Computed values

ωB97M-V/SMD//B3LYP-D4 with no outer waters run on [Cu(C3H6NO3)(H2O)2](aq), distorted seesaw, singlet, ligand bound by 1 alcohol OH and 1 amine N, protonated at coordinated alcohol O; ligand, in any protonation state: L-serinate (remark: a structure keeps a stray imaginary mode) finished: Wiberg bond index (WBI) for Cu–N(amine) = 0.24, Wiberg bond order from Cu to the ligand's alcohol OH = 0.04, WBI_min(Cu–OH2) = 0.06, maximum copper–water bond order (Wiberg) = 0.17
HSE06 run on c-Si, titanium interstitial defect, total magnetic moment 2 μB for q = +2 and 3 μB for q = +1 (remark: this level is far from its measurements) finished: trap level E_t − E_v (2+/+) = 0.13 eV, trap depth E_c − E_t (2+/+) = 1.01 eV [measured: Si (Fd-3m): defect level above the valence band 0.29 eV (for Ti, double donor, interstitial Ti, trap H180, apparent activation energy, DLTS), defect level above the valence band 0.26 eV (for Ti, double donor (+/++), interstitial)]
r²SCAN+rVV10 run on free-standing (101) slab of polar orthorhombic (Pca21) Hf0.5Zr0.5O2 with 6 cation layers, polar axis [001], Hf planes alternating with Zr planes, 1×2 cell, 1 × (O²⁻ adsorbed on the + face, O²⁻ removed from the − face) per 74 Å² cell (remark: not checked against measurements) finished: avg. cation Bader charge, cation layer no. 1 from positive polar face = 2.57 e, avg. cation Bader charge, cation layer no. 2 from positive polar face = 2.65 e, avg. cation Bader charge, cation layer no. 3 from positive polar face = 2.66 e, avg. cation Bader charge, cation layer no. 4 from positive polar face = 2.67 e, avg. cation Bader charge, cation layer no. 5 from positive polar face = 2.66 e, avg. cation Bader charge, cation layer no. 6 from positive polar face = 2.59 e
HISS run on β-Si3N4, vacancy–germanium complex (v(N)–Ge(Si)), nitrogen site having 3 silicon neighbours, mean distance 1.74 Å, excess of spin-up over spin-down worth 1 μB at charge -2 and 0 μB at charge -3, charge -2 relaxed to a metastable form (remark: it has rearranged away from the named sites; such values missed their lab check) finished: Franck–Condon shift d_FC in charge state -2, from the geometry of charge state -3 = 1.08 eV, Huang–Rhys factor S for relaxation in charge state -2 from the geometry of charge state -3 = 28, effective phonon frequency ħΩ for charge state -2 in the -2/-3 configuration coordinate diagram = 33 meV, Franck–Condon shift d_FC in charge state -3, from the geometry of charge state -2 = 1.18 eV, Huang–Rhys factor S for relaxation in charge state -3 from the geometry of charge state -2 = 31, effective phonon frequency ħΩ for charge state -3 in the -2/-3 configuration coordinate diagram = 34 meV
RPBE//rev-vdW-DF2 run on CH3CH2OH* → CH3CHOH* + H* on Cu(111) (remark: the reactant is unbound in this method, so this means little) finished: energy barrier for the surface reaction from the adsorbed initial state = 1.42 eV
ωB97M-V//ωB97X-D3(BJ) run on reactant complex of the gas-phase reaction MoO2Br2 + Si(OH)(CH3)(OSiH3)2 → MoO2(OSi(CH3)(OSiH3)2)Br + HBr, singlet; second reactant: a molecular model of a silanol beside a methyl; surface modeled: a low-k organosilicate (remark: not checked against measurements) finished: ΔH_298 with respect to the isolated reactants = -48.7 kJ/mol
r²SCAN-D4//ωB97X-D3(BJ) run on gaseous La(OMe), name: methoxolanthanum (remark: not checked against measurements) finished: first adiabatic ionization energy = 5.24 eV, vertical electron affinity (VEA) = 0.47 eV, adiabatic electron affinity = 0.51 eV, vertical detachment energy of the anion = 0.58 eV
DD-RSH-CAM run on α-Al2O3 [R-3c], calcium substituting for aluminum (remark: a lower state may be missing; a charge may not be stable; this method missed its lab check on levels) finished: emission FWHM at 300 K for electron capture in charge state 0 = 1.00 eV
CCSD(T) with measured sublimation enthalpies run on reaction MoF6(g) + (CH3)2NNH2(g) → Mo(s) + 2 HCN(g) + 6 HF(g) finished: ΔH_298K for the reaction = 0.81 eV
r²SCAN+rVV10 run on ZB ZnO containing 41.7% beryllium (cation basis), zero external stress, random alloy modelled by one Zn28Be20O48 SQS (remark: not checked against measurements) finished: ΔE relative to wurtzite = -9.6 meV per formula unit
RPBE run on Σ9 (111)/(-1-15)[1-10] asymmetric tilt grain boundary in CsCl-type IrAl (remark: not checked against measurements) finished: grain-boundary energy, γ_GB = 1.330 J/m²
HISS run on monoclinic HfO2, nitrogen substituting for oxygen, oxygen site having 3 hafnium neighbours, mean distance 2.08 Å, excess of spin-up over spin-down worth 0 μB at charge +3 and 1 μB at charge +2, charge +3 relaxed to a metastable form (remark: one charge is never the lowest (negative U); a lower electronic state was found; such values missed their lab check) finished: Franck–Condon shift d_FC in charge state +3, from the geometry of charge state +2 = 1.45 eV, Huang–Rhys factor S for relaxation in charge state +3 from the geometry of charge state +2 = 39, effective phonon frequency ħΩ for charge state +3 in the +3/+2 configuration coordinate diagram = 33 meV, Franck–Condon shift d_FC in charge state +2, from the geometry of charge state +3 = 1.64 eV, Huang–Rhys factor S for relaxation in charge state +2 from the geometry of charge state +3 = 41, effective phonon frequency ħΩ for charge state +2 in the +3/+2 configuration coordinate diagram = 36 meV
r²SCAN+rVV10 run on ZrO2:Ge (9.38 cat%) in the monoclinic P21/c phase, zero external stress, random alloy modelled by one Zr29Ge3O64 SQS (remark: the monoclinic phase is strongly distorted) finished: mass density ρ = 5.801 g/cm³, effective polar optical phonon frequency = 342 1/cm
HSE06 ΔSCF on r²SCAN geometries run on 2H-AlN, missing nitrogen atom, charge +3, atom: N with 5 Al at 1.93 to 2.20 Å, 4.8 Å from the defect (remark: such values missed their lab check) finished: ΔE_B(N 1s) relative to the perfect crystal = 1.76 eV
PBEsol on rescaled r²SCAN geometries run on Os [P63/mmc], isolated 1.08 nm thick (0001) slab, thickness 5 ML, temperature 300 K, current direction [11-20] (remark: not checked against measurements) finished: ballistic conductance per unit width = 22.2 G₀/nm, G_ballistic/A = 1.60 ×10¹⁵ S/m², ballistic conductance per unit area normalised by its bulk value = 1.34, bulk-normalized conductivity (CRTA, same τ as bulk) = 1.08
r2SCAN run on antipolar Pbca HfO2 co-doped with 3.12% Y and 3.12% Sc on the cation sublattice and charge-compensated by 1.56% vacancies on the O sublattice, zero external stress, random alloy modelled by one Hf30YScO63 SQS (remark: not checked against measurements) finished: shortest cell edge in the pseudocubic setting = 5.018 Å, intermediate pseudo-cubic cell parameter = 5.084 Å, maximum pseudocubic lattice parameter = 5.234 Å
rev-vdW-DF2 run on the reaction BC* → B* + C* on Al/Co-terminated CoAl(110) (remark: this method missed its lab check; the saddle has no imaginary mode on a rigid slab) finished: energy barrier for the surface reaction from the adsorbed initial state = 0.78 eV
HSE06-D3//r²SCAN+rVV10 run on pyridine adsorbed on dried amorphous SiO2, with strained, exposed Si and 1.4 free OH per nm², not dissociated, surface concentration 0.69E14 cm-2 (remark: the same calculation in r2SCAN+rVV10 missed its lab check; one small patch, and a learned potential made the glass; the surface is metastable, as it has a lower form) finished: adsorption energy (negative if bound) = -1.85 eV
DD-PBE0 on HSE06 geometries run on wurtzite GaN [P63mc], As on N's site next to a vacancy of Ga, charge -2, spin 1/2, about Cs symmetry, nucleus: As with 3 Ga at 2.36 to 2.37 Å, part of the defect and with the most spin (remark: the isotropic part lacks core polarization) finished: ⁷⁵As isotropic hyperfine coupling constant a_iso = 1913 MHz, ⁷⁵As anisotropic HFCC (A∥ − A_iso)/2 = 102 MHz
PBEsol run on anatase polymorph of TiO2 with substitution of 1 Ti by Al and 1 O by Cl in every 8 formula units, most stable of the configurations tested, unstressed, P1 space group, axes in the ideal anatase setting with a ≤ b (remark: the same calculation in r2SCAN+rVV10 missed its lab check; the cell is polar, so this may be a frozen ferroelectric's response) finished: frequency of the soft mode polarized along a = 283 1/cm, soft-mode frequency ω_s in the b direction = 72 1/cm, frequency of the c-polarised soft phonon = 158 1/cm, a-axis soft-mode contribution normalized to the a-axis ionic dielectric constant = 0.31, soft-mode fraction of the ionic dielectric constant along b = 0.20, soft-mode share of the c-axis lattice permittivity = 0.11
ωB97M-V//ωB97X-D3(BJ) run on the gas-phase dissociation SnMeBr3⁺ → SnMeBr2 + Br⁺ (remark: not checked against measurements) finished: dissociation energy at 0 K = 5.00 eV
transition-state theory on optB88-vdW//r²SCAN+rVV10 run on clean Ru(0001) surface, tricarbonyl(1,3-cyclohexadiene)ruthenium adsorbed on a full inhibitor layer of butylphosphonic acid (bound by BuPO3H2 → PC4H10O3* + ½ H2; 5.7 per nm²), less one molecule per cell,, slab cell with a surface area of 1.57 nm² (remark: not checked against measurements; the reference layer relaxed to a lower form; with estimated vibrations) finished: log10 of the rate constant for non-dissociative desorption in s⁻¹ at 150 °C = 11.1, log10 of the rate constant for non-dissociative desorption in s⁻¹ at 250 °C = 12.4
B2GP-PLYP-D3(BJ)//ωB97X-D3(BJ) run on fragmentation of gaseous B(SiH3)3 into B(SiH3)2 and SiH3⁻ upon electron capture (remark: not checked against measurements) finished: thermochemical threshold at 0 K = 2.20 eV
LAK on r²SCAN geometries run on amorphous indium gallium zinc oxide with an atomic ratio of In:Ga:Zn = 5:1:3, In atom (bonded to 6 O; 3.67 Å from the defect) at interstitial H (charge -1; as H on metal; nearest metals Zn at 1.7 Å, In at 1.9 Å, In at 2.9 Å, Zn at 3.1 Å and In at 3.5 Å) (remark: such values missed their lab check, which had only other elements; a learned potential made the glass; usually not the lowest form at this charge; includes a lasting rearrangement of the glass) finished: ¹¹⁵In NQCC (C_Q) = -114 MHz